Computed values

With PET-OMat-S (machine-learned potential), we obtain for RbAgCuBr4 [I-4m2] a softest optical mode frequency at q = 0 (negative if unstable) of -33.01 1/cm.

With DFT (PBEsol), we obtain for Hf2GeSiO8 [Cmm2] a softest optical mode frequency at q = 0 (negative if unstable) of 67.27 1/cm.